| Formula | Case | Theory | Remark | Length of its Cl-Si bond to the surface (before the kick) [Å] | Bader charge of the kicked Cl (before the kick) [e] | Mean Bader charge of the Si bonded to it (before the kick) [e] |
|---|---|---|---|---|---|---|
| a-SiO2 with OH (reconstructed), OH → Cl at 0.7 nm⁻² | recoil ejection of Cl from the surface, 1.45 nm² slab at 0 K, Cl launched along the outward normal from 0.81 Å below the top atom, 1 bond to substrate Si | r²SCAN | a learned potential made the glass | 2.02 | -0.74 | 3.17 |